Calculated properties

With transition-state theory on rev-vdW-DF2//r²SCAN+rVV10, we obtain for the reaction [C2H6N]* + Mo(cht)(CO)3 → [C2H6N]Mo(cht)(CO)2* + CO (Mo(cht)(CO)3 = tricarbonyl(cycloheptatriene)molybdenum) at a full inhibitor layer of bis(dimethylamino)dimethylsilane (bound by SiMe2(NMe2)2 → SiC4H12N* + C2H6N*; 1.1 per nm²) on bare TiN(100) (1.78 nm² cell, gas at 10 Pa) (remark: not checked against measurements; with estimated vibrations) an Arrhenius activation energy for product desorption into the gas phase at 250 °C of 0.91 eV.

With transition-state theory on rev-vdW-DF2//r²SCAN+rVV10, we obtain for the reaction MoF5* + H2 → MoHF4* + HF on Cu2O(100) with 5.6 bridging OH per nm² (a model of copper's native oxide), carrying the product of O-H* + MoF6 → O-MoF5* + HF (1.43 nm² slab cell, gas phase at 10 Pa) (remark: not checked against measurements; other bonds change too; the precursor's own reaction is doubtful) an Arrhenius activation energy for product desorption into the gas phase at 250 °C of 0.70 eV and a log10 of the desorption rate constant of the gaseous product in s⁻¹ at 250 °C of 8.8.

Calculations on the reaction [C6H6N]* + LaCp3 → C5H5* + [C6H6N]La(C5H5)2 (LaCp3 = tris(cyclopentadienyl)lanthanum) at a full inhibitor layer of aniline (bound by aniline + OH* → C6H6N* + H2O; 4.2 per nm²) on amorphous HfO2 film surface with an areal OH density of 6.7/nm² (1.19 nm² slab cell, gas phase at 10 Pa) with transition-state theory on HSE06-D3(BJ)//r²SCAN+rVV10 (remark: not checked against measurements; one patch of a glass that a learned potential made; with estimated vibrations) yield an Arrhenius activation energy for product desorption into the gas phase at 250 °C of 1.60 eV and a log10 of the desorption rate constant of the gaseous product in s⁻¹ at 250 °C of 4.2.

Calculations on the reaction Ru(tmm)(CO)3 → Ru(tmm)(CO)2* + CO (Ru(tmm)(CO)3 = tricarbonyl(trimethylenemethane)ruthenium) at a full inhibitor layer of butylphosphonic acid (bound by BuPO3H2 → PC4H10O3* + H*; 2.8 per nm²), less one molecule per cell, on wurtzite-structure (B4) CoO(0001) with 5.7 bridging OH per nm², standing in for the native oxide of cobalt (1.40 nm² slab cell, gas phase at 10 Pa) with transition-state theory on r²SCAN+rVV10 (remark: not checked against measurements; a product has no bond to the surface, and might desorb; the separated products may be too high; with estimated vibrations) yield an Arrhenius activation energy for product desorption into the gas phase at 250 °C of 0.49 eV, a log10(A_des / s⁻¹) for the gaseous product at 250 °C of 15.7 and a log10 of the desorption rate constant of the gaseous product in s⁻¹ at 250 °C of 11.0.

With transition-state theory on ωB97M-V//r²SCAN+rVV10, we obtain for the reaction O-H* + NiCp2 → O-Ni(C5H5)* + CpH (NiCp2 = bis(cyclopentadienyl)nickel) on methylated amorphous SiO2 (a model of SiOCH), with 2.8 Si-CH3 and 1.4 OH per nm² (1.45 nm² cell, gas at 10 Pa) (remark: not checked against measurements; one patch of a glass that a learned potential made; the slab may have a lower form) an Arrhenius activation energy for product desorption into the gas phase at 250 °C of 0.51 eV and a log10 of the desorption rate constant of the gaseous product in s⁻¹ at 250 °C of 11.9.

Calculations on the reaction Si-H* + Hf(NEtMe)4 → Si-Hf(NEtMe)3* + HNEtMe (Hf(NEtMe)4 = tetrakis(ethylmethylamido)hafnium) on 4H-SiC(0001), with one H on each top Si atom (1.56 nm² cell, gas at 10 Pa) with transition-state theory on optB88-vdW//r²SCAN+rVV10 (remark: not checked against measurements; on the hexagonally stacked one of this polytype's two terraces) yield an Arrhenius activation energy for product desorption into the gas phase at 250 °C of 0.51 eV and a log10 of the desorption rate constant of the gaseous product in s⁻¹ at 250 °C of 11.1.

With transition-state theory on optB88-vdW//r²SCAN+rVV10, we obtain for the reaction Ru(dmbd)(CO)3 → Ru(dmbd)(CO)2* + CO (Ru(dmbd)(CO)3 = tricarbonyl(2,3-dimethylbutadiene)ruthenium) on silicon (100)-(2×1) surface in which every dimer carries one OH group and one hydrogen atom (OH always on the same side of the row) (1.18 nm² slab cell, gas phase at 10 Pa) (remark: not checked against measurements; with estimated vibrations) an Arrhenius activation energy for product desorption into the gas phase at 250 °C of 0.11 eV and a log10 of the desorption rate constant of the gaseous product in s⁻¹ at 250 °C of 12.2.

Calculations on the reaction C9H13O3Si* + H2 → SiPh(OMe)3 + H* at a full inhibitor layer of trimethoxy(phenyl)silane (bound by SiPh(OMe)3 → SiC9H13O3* + ½ H2; 1.3 per nm²) on bare molybdenum(110) (1.54 nm² slab cell, gas phase at 10 Pa) with transition-state theory on r²SCAN+rVV10 (remark: this method missed its lab check on layers' densities and losses) yield an Arrhenius activation energy for product desorption into the gas phase at 250 °C of 4.20 eV, a log10(A_des / s⁻¹) for the gaseous product at 250 °C of 22.4 and a log10 of the desorption rate constant of the gaseous product in s⁻¹ at 250 °C of -18.1.

Calculations on the reaction N-H* + Al(iBu)3 → N-Al(iBu)2* + isobutane (Al(iBu)3 = triisobutylaluminium) on amorphous Si3N4 with 4.3 NH2 and 4.3 NH per nm² (2.33 nm² cell, gas at 10 Pa) with transition-state theory on optB88-vdW//r²SCAN+rVV10 (remark: not checked against measurements; its edge-sharing tetrahedra may be unusually reactive; one patch of a glass that a learned potential made; the slab has a lower form) yield an Arrhenius activation energy for product desorption into the gas phase at 250 °C of 0.45 eV and a log10 of the desorption rate constant of the gaseous product in s⁻¹ at 250 °C of 11.0.

With transition-state theory on r²SCAN+rVV10, we obtain for the reaction Ru(CO)3(dmbd·H)* + H2 → Ru(CO)2(dmbd·H)(H2)* + CO on amorphous WO3 with 4.1 OH per nm² (a model of tungsten's native oxide), carrying the product of O-H* + Ru(dmbd)(CO)3 → O-Ru(CO)3(dmbd·H)* (1.46 nm² slab cell, gas phase at 10 Pa) (remark: not checked against measurements; one patch of a glass that a learned potential made; with estimated vibrations) an Arrhenius activation energy for product desorption into the gas phase at 250 °C of 0.20 eV, a log10(A_des / s⁻¹) for the gaseous product at 250 °C of 13.3 and a log10 of the desorption rate constant of the gaseous product in s⁻¹ at 250 °C of 11.4.

With transition-state theory on r²SCAN+rVV10, we obtain for the reaction [C2H4S2]H* + Ru(EtCp)2 → [C2H4S2]Ru(EtCp)* + EtCpH (Ru(EtCp)2 = bis(ethylcyclopentadienyl)ruthenium) at a full inhibitor layer of 1,2-ethanedithiol (bound by ethanedithiol → C2H5S2* + ½ H2; 6.1 per nm²), less one molecule per cell, on bare copper(111) (1.48 nm² slab cell, gas phase at 10 Pa) (remark: not checked against measurements; the reference layer relaxed to a lower form; with estimated vibrations) an Arrhenius activation energy for product desorption into the gas phase at 250 °C of 2.21 eV, a log10(A_des / s⁻¹) for the gaseous product at 250 °C of 17.7 and a log10 of the desorption rate constant of the gaseous product in s⁻¹ at 250 °C of -3.6.

With transition-state theory on optB88-vdW//r²SCAN+rVV10, we obtain for the reaction O-H* + MoO2(acac)2 → O-MoO2(acac)* + Hacac (MoO2(acac)2 = bis(acetylacetonato)dioxomolybdenum) at a full inhibitor layer of bis(dimethylamino)dimethylsilane (bound by SiMe2(NMe2)2 + H* → SiC4H12N* + C2H7N; 1.8 per nm²) on amorphous Al2O3 film surface with an areal OH density of 7.2/nm² (1.11 nm² slab cell, gas phase at 10 Pa) (remark: not checked against measurements; one patch of a glass that a learned potential made; the slab has a lower form; with estimated vibrations) an Arrhenius activation energy for product desorption into the gas phase at 250 °C of 0.68 eV and a log10 of the desorption rate constant of the gaseous product in s⁻¹ at 250 °C of 11.4.

Calculations on the reaction CHO2* + H2 → HCOOH + H* at a full inhibitor layer of HCOOH (bound by HCOOH → CHO2* + ½ H2; 7.4 per nm²) on bare tungsten(110) (1.48 nm² slab cell, gas phase at 10 Pa) with transition-state theory on r²SCAN+rVV10 (remark: this method missed its lab check on layers' densities and losses) yield an Arrhenius activation energy for product desorption into the gas phase at 250 °C of 1.10 eV, a log10(A_des / s⁻¹) for the gaseous product at 250 °C of 17.3 and a log10 of the desorption rate constant of the gaseous product in s⁻¹ at 250 °C of 6.8.

Calculations on the reaction O-H* + HfCl4 → O-HfCl3* + HCl at a full inhibitor layer of bis(dimethylamino)dimethylsilane (bound by SiMe2(NMe2)2 + H* → SiC4H12N* + C2H7N; 2.0 per nm²), less one molecule per cell, on amorphous MoO3 with 4.1 OH per nm² (a model of molybdenum's native oxide) (1.46 nm² cell, gas at 10 Pa) with transition-state theory on optB88-vdW//r²SCAN+rVV10 (remark: not checked against measurements; one patch of a glass that a learned potential made; with estimated vibrations) yield an Arrhenius activation energy for product desorption into the gas phase at 250 °C of 0.30 eV and a log10 of the desorption rate constant of the gaseous product in s⁻¹ at 250 °C of 12.7.

With transition-state theory on r²SCAN+rVV10, we obtain for the reaction O-H* + Ru(EtCp)2 → O-Ru(EtCp)* + EtCpH (Ru(EtCp)2 = bis(ethylcyclopentadienyl)ruthenium) on wurtzite-phase ZnO(0001) hydroxylated to a coverage of 5.6 bridge-bonded OH per nm² (1.08 nm² slab cell, gas phase at 10 Pa) (remark: not checked against measurements; the polar slab has an unscreened field) an Arrhenius activation energy for product desorption into the gas phase at 250 °C of 1.10 eV, a log10(A_des / s⁻¹) for the gaseous product at 250 °C of 18.7 and a log10 of the desorption rate constant of the gaseous product in s⁻¹ at 250 °C of 8.1.

With transition-state theory on ωB97M-V//r²SCAN+rVV10, we obtain for the reaction Ru(EtCp)* + H2 → RuH* + EtCpH on amorphous Ta2O5 with 4.7 OH per nm² after the reaction O-H* + Ru(EtCp)(NC4H4) → O-Ru(EtCp)* + pyrrole (1.27 nm² slab cell, gas phase at 10 Pa) (remark: not checked against measurements; one patch of a glass that a learned potential made; the slab has a lower form) an Arrhenius activation energy for product desorption into the gas phase at 250 °C of 1.79 eV and a log10 of the desorption rate constant of the gaseous product in s⁻¹ at 250 °C of 1.6.

Calculations on the reaction O-H* + Ru(EtCp)2 → O-Ru(EtCp)* + EtCpH (Ru(EtCp)2 = bis(ethylcyclopentadienyl)ruthenium) at a full inhibitor layer of (dimethylamino)trimethylsilane (bound by SiMe3(NMe2) + H* → SiC3H9* + C2H7N; 2.3 per nm²), less one molecule per cell, on hydroxylated rutile SnO2 (110) slab with 4.7 terminal OH/nm² and 4.7 bridging OH/nm² (1.29 nm² slab cell, gas phase at 10 Pa) with transition-state theory on optB88-vdW//r²SCAN+rVV10 (remark: not checked against measurements; sensitive to the slab's thickness; with estimated vibrations) yield an Arrhenius activation energy for product desorption into the gas phase at 250 °C of 1.70 eV and a log10 of the desorption rate constant of the gaseous product in s⁻¹ at 250 °C of 0.9.

With transition-state theory on rev-vdW-DF2//r²SCAN+rVV10, we obtain for the reaction C4H9S* + H2 → BuSH + H* at a full inhibitor layer of butanethiol (bound by BuSH → C4H9S* + ½ H2; 6.1 per nm²) on bare cobalt(0001) (1.47 nm² slab cell, gas phase at 10 Pa) (remark: r2SCAN+rVV10 missed its lab check on layers' densities and losses) an Arrhenius activation energy for product desorption into the gas phase at 250 °C of 1.00 eV and a log10 of the desorption rate constant of the gaseous product in s⁻¹ at 250 °C of 9.0.

Calculations on the reaction Ru(cymene)(chd·H)* + H2 → RuH(cymene)* + chd·H2 on amorphous TiO2 with 4.1 OH per nm², carrying the product of O-H* + Ru(cymene)(chd) → O-Ru(cymene)(chd·H)* (1.46 nm² cell, gas at 10 Pa) with transition-state theory on r²SCAN+rVV10 (remark: not checked against measurements; one patch of a glass that a learned potential made) yield an Arrhenius activation energy for product desorption into the gas phase at 250 °C of 0.86 eV, a log10(A_des / s⁻¹) for the gaseous product at 250 °C of 17.0 and a log10 of the desorption rate constant of the gaseous product in s⁻¹ at 250 °C of 8.7.